First-principles data

We ran r2SCAN-D4/SMD//B3LYP-D4 on the aqueous oxidation of the Si-Si bond of Si(OSiH3)(SiH3)(OH)-SiH3 (a cluster model of silicon with oxygen) by HO2⁻ (3 further explicit waters, etchant at 1 mol/L, multistep oxidation) (remark: this method missed its lab check; the change with temperature is unreliable) and found that its base-10 logarithm of the per-bond Eyring rate in s⁻¹ at 80 °C and an etchant concentration of 1 mol L⁻¹ is 7.9.

We ran ωB97M-V/SMD//B3LYP-D4 with no outer waters on the aqueous conversion of [Zn(C3H4N2)2(H2O)4]²⁺ (octahedral, singlet, ligand bound by 2 ring N, protonated at ring N ×2) to [Zn(C3H4N2)2(H2O)2]²⁺ (tetrahedral, singlet, ligand bound by 2 ring N, protonated at ring N ×2) (balanced by liquid water; ligand, in any protonation state: imidazole) (remark: not checked against measurements) and found that its standard Gibbs energy difference (products − reactants) at 25 °C is -4.2 kJ/mol.

We ran r2SCAN+rVV10 on one NO molecule in hydrogenated amorphous silicon nitride (SiN:H) with 20% H (modelled as Si44N62H26) (at one cell's bottleneck, in a ring of 8 Si and 8 N atoms, centred 1.18 Å from the nearest atom of the undisturbed glass, closest contact N to N 1.94 Å, at the transition state) (remark: the glass is a bond-switching model; the search can miss sites where the gas takes an electron or reacts; for the intact gas, which may also react with the glass; the gas is partly an ion, which semilocal DFT favours) and found that its total Bader charge of the molecule is -0.35 e, its molecular spin population as a fraction of that of the isolated molecule is 0.94, its bond length of the molecule is 1.202 Å, its largest single-atom displacement of the glass network is 1.09 Å and its E_strain (glass) is 0.57 eV.

We ran transition-state theory on rev-vdW-DF2//r2SCAN+rVV10 on the reaction O-AlMe(OiPr)* + H2O → O-Al(OH)(OiPr)* + CH4 (co-reactant's ligand exchange; following O-H* + AlMe2(OiPr) → O-AlMe(OiPr)* + CH4; the grafted Al is bonded to one O and one OH of the surface) on α-cristobalite SiO2(101) with 4.9 single silanols per nm² (1.63 nm² cell) (remark: r2SCAN+rVV10 missed its lab check on barriers; a lower path may exist) and found that its log10(rate/s⁻¹) per free site from the gas at 1 Torr, 100 °C is -2.9, its log10(rate/s⁻¹) per free site from the gas at 1 Torr, 200 °C is -1.9, its log10(rate/s⁻¹) per free site from the gas at 1 Torr, 300 °C is -1.2, its log10(rate/s⁻¹) per free site from the gas at 1 Torr, 400 °C is -0.7, its log10 of the rate coefficient in s⁻¹ for crossing the barrier out of the adsorbed state at 100 °C is -2.3 and its log10 of the rate coefficient in s⁻¹ for crossing the barrier out of the adsorbed state at 200 °C is 1.0.

We ran optB88-vdW//r2SCAN+rVV10 on the reaction MoOCl4 → MoOCl3* + Cl* at a full inhibitor layer of butanal (bound by butanal → C4H7O* + ½ H2; 5.9 per nm²) on pristine Mo(110) (surface cell area 1.54 nm²) (remark: not checked against measurements; the inhibitors move aside, over an unknown barrier) and found that its reaction energy from the separated reactants to the adsorbed products is -0.92 eV.

We ran ωB97M-V/SMD//B3LYP-D4 on the eighth intermediate in the aqueous cleavage of the Si-N bond of Si(NH2)3-NHSi(CH3)3 (a cluster model of SiCN) by H3PO4 (3 further explicit waters, etchant at 1 mol/L, associative path; at this point: adduct) and found that its WBI of the Si–N bond to the leaving group is 0.45, its charge of the central Si in Knizia's intrinsic atomic orbital scheme is 1.72 e and its IAO charge on the leaving N is -0.91 e.

When CH3C(C)CO on the (0001) surface of ruthenium is calculated with rev-vdW-DF2 (remark: this method missed its lab check), the formation energy relative to CH4(g), H2O(g) and H2(g) is 3.42 eV.

We ran DFT (LDA) on sub-stoichiometric tetragonal ZrO2 (P42/nmc) with 3.12% uncompensated vacancies on O sites (epitaxially constrained to the polar phase's -2% biaxially strained (111) plane, in its own most stable orientation, Zr32O62 cell) (remark: the same calculation in r2SCAN+rVV10 missed its lab check) and found that its ⟨ε^S⟩, static relative permittivity is 35.6, its strain-clamped static relative permittivity normal to the film, c axis at about 55° to the normal is 38.9, its smallest principal static relative permittivity, strain-clamped is 20.3, its intermediate principal component of the static permittivity tensor (clamped) is 41.1 and its ε_max^S (static, largest principal value) is 45.2.